According to transition-state theory on rev-vdW-DF2//r2SCAN+rVV10 (no better than guessing on published processes), the initial uptake of tetrakis(ethylmethylamido)hafnium after the inhibitor butanal (100 Pa; a layer with a one-molecule gap in each cell wherever it stays) on bare Ru(0001) versus amorphous SiO2 with 4.1 OH per nm² (precursor at 10 Pa) (remark: this method missed its lab check on sticking probabilities; first steps on ideal surfaces, not a film's selectivity; one patch of a glass that a learned potential made; the slab has a lower form; this approach missed its lab check on selectivity; uptake on Ru(0001) may be too high; uptake on SiO2 may be too high) has a base-10 logarithm of the uptake rate on Ru(0001) relative to SiO2 at 150 °C of -9.1, a base-10 logarithm of the uptake rate on Ru(0001) relative to SiO2 at 250 °C of -9.4 and a base-10 logarithm of the uptake rate on Ru(0001) relative to SiO2 at 350 °C of -9.6.